| Compound | Symmetry | Case | Theory | ΔEf [eV] |
|---|---|---|---|---|
| TaNi7 | Fm-3m | neutral Ni-on-Ta antisite, 32-atom cell, Ta-rich | PET-OMat-S (machine-learned potential) | 1.50 |